1. transition structure for gas-phase silyl-group transfer between WBr5 and SiH2Cl2 to form W(SiHCl2)Br4 and HBr, on the doublet potential energy surface: ωB97X-D3(BJ) interatomic distance R(W-Br) of the cleaving bond 2.90 angstrom, breaking-bond W-Br MBO 0.42, interatomic distance R(H-Si) of the cleaving bond 2.02 angstrom, breaking-bond H-Si MBO 0.11, length of the forming W–Si bond 2.67 angstrom, Mayer bond index for the forming W-Si bond 0.79
2. entrance-channel complex for gas-phase formation of W(SiBrCl2)Br4 from WBr5 and SiCl2 by insertion, spin-1/2 state: ωB97X-D3(BJ) length of the W–Br bond that is cleaved in the reaction 2.63 angstrom, Mayer bond order of the W–Br bond broken in the reaction 0.59, distance between the W and Si atoms that become bonded in the reaction 3.52 angstrom, Mayer bond order of the W–Si bond formed in the reaction 0.00, distance between the Si and Br atoms that become bonded in the reaction 2.50 angstrom, Mayer bond order of the Si–Br bond formed in the reaction 0.67
3. the gas-phase insertion WBr5 + SiF2 → W(SiBrF2)Br4: ωB97X-D3(BJ) (remark: an atom bridges the metal and another atom in the product) product W-Br distance for the bond that was broken 2.90 angstrom, Mayer bond index for the cleaved W-Br bond in the product 0.34, interatomic distance R(W-Si) of the newly created bond in the product 2.47 angstrom, MBO of the newly formed W–Si bond in the product 0.91, interatomic distance R(Si-Br) of the newly created bond in the product 2.24 angstrom, MBO of the newly formed Si–Br bond in the product 1.02